First-principles data

[r2SCAN] Rb4BeP2 (R-3m): ρ = 2.70 g/cc, formation energy with respect to competing phases = -72 meV/atom, crystal binding energy relative to isolated atoms = 2.42 eV per atom
[HSE06] Pb10Si6O21Cl2 (P6_3/m): calculated band gap = 3.78 eV